UWB<sub>4</sub> (Cmmm); PBEsol; density of states within about 0.4 eV of the Fermi energy: 0.811 states/eV per atom; spin polarisation in the vicinity of the Fermi level: 7.37 %; maximum local spin moment: 0.301 μB
BaPbHgO2Br2 (Cm); r²SCAN; unit cell dimension a: 12.02 Å; lattice parameter b: 4.154 Å; unit-cell parameter c: 8.375 Å